First-principles data

| Formula | Case | Method | Remark | Thermodynamic charge-state transition energy (+1/0) measured from the valence band top of amorphous Al2O3 [eV] |
|---|---|---|---|---|
| interstitial O near the interface of amorphous Al2O3 on amorphous SiO2 | 2.6 Å into the amorphous Al2O3 from interface 1, bonded to 1 Al + 1 Si at charge +1, bonded to 1 Al + 1 Si at charge -2 | HISS | one site in one model; a metastable level in HSE06; the defect moves or rebonds away from this site; the same calculation in HSE06 missed its lab check | 1.47 |